Calculated properties

1. LaRhSb in No. 62: r²SCAN density ρ 8.56 g/cm³, E_hull (compound itself excluded from the hull) -12 meV atom⁻¹, crystal binding energy relative to isolated atoms 5.07 eV per atom, D(E_F) 0.74 per eV per atom
2. Mg₂O₅S in No. 62: r2SCAN+U+rVV10 theoretical minimum direct energy gap 5.58 eV
3. Mn₂O₆Rh in No. 162: r²SCAN (remark: the magnetic order is undecided) maximum local magnetic moment 2.35 μ_B, magnetisation μ_0M 0.00 T, magnitude of the spin polarisation P at the Fermi energy 0.00 %, ferromagnetic stabilization energy relative to the lowest competing magnetic order -28.9 meV per magnetic atom
4. CdCuSbSe₃ in No. 198: r2SCAN+rVV10 G-modulus 3.3 GPa, Young's modulus (Y) 9.5 GPa
5. CoRh₂Se₄ in No. 227: r²SCAN volume 19.7 Å^3/atom
6. H₂MgNSc in No. 156: r²SCAN formation enthalpy -0.94 eV per atom
7. Fe₆In₄MnO₁₈Ti in No. 18, (010) slab: r2SCAN+U (remark: may be polar) surface energy γ 1.02 J m⁻²
8. Ni3B7O13Br in F-43c: r²SCAN theoretical energy band gap 2.16 eV
9. FeNbO2F4 in Cmmm: r2SCAN+U+rVV10 volume 15.3 Å^3/atom
10. HfO₄Zn₂ in No. 9: r²SCAN theoretical energy band gap 1.57 eV
11. CdCu₂Se₂SiTe₂ in No. 42, (001) slab: r²SCAN (remark: may be polar) surface energy γ 0.81 J m⁻²
12. MoO₄Sn in No. 198: r2SCAN+rVV10 total magnetic moment per atom 0.00 μ_B/atom